Calculated properties

Q: What does MACE-MPA-0 (machine-learned potential) give for Ba2CuO3 in Immm?
A: The volume is 17.5 Å³/atom.

Task: estimate the r2SCAN result for NbAg in Cmme, No. 67.
Answer: density 9.492 g/cm³, mean distance to the nearest neighbour 2.790 Å, lattice constant a 3.485 Å, lattice constant b 4.357 Å, lattice constant c 9.253 Å and mean distance from Nb to its 14 nearest neighbours 3.028 Å